HSE06 gives a chromium substitutional on aluminum (Cr<sub>Al</sub>) in aluminum nitride (charge +1, spin 1, about C3v symmetry, nucleus: Al with 4 N at 1.88 to 1.93 Å, 3.13 Å from the atom with the most spin, mean of 6 alike) (remark: the isotropic part lacks core polarization) an isotropic component of the aluminum-27 hyperfine interaction of 7.31 MHz and a ²⁷Al dipolar hyperfine coupling b (A<sub>∥</sub> = a<sub>iso</sub> + 2b) of 0.95 MHz. one-shot HSE06 on r2SCAN+rVV10 orbitals and geometries predicts that a freestanding (011)-oriented HfO<sub>2</sub> thin film 8 cation layers thick, cut from the ferroelectric orthorhombic Pca2_1 phase (top and bottom surfaces each with 3 adsorbed NH<sub>3</sub> per 37 Å² cell, polar direction c) (remark: not checked against measurements; the bare film is only metastable; it may have no barrier to the lower form; some molecules are loosely bound and turn easily; sensitive to the arrangement of H; only metastable) has an ionization potential change ΔI compared with the bare slab (bulk valence band top to vacuum level, both faces averaged) of -1.07 eV.